Formula, Case, Method, Computed band gap [eV]
FeBr2, 2D slab, optB88-vdW, 0.0